Computed values

NaLi3Ti4Ir4Sn4 [P-43m, No. 215] was studied in DFT-LDA (remark: doubtful: it includes the strain energy of another functional's geometry), where its ΔH_mix relative to LiTiIrSn (F-43m) and NaTiIrSn (F-43m) equals 6.212 meV per atom.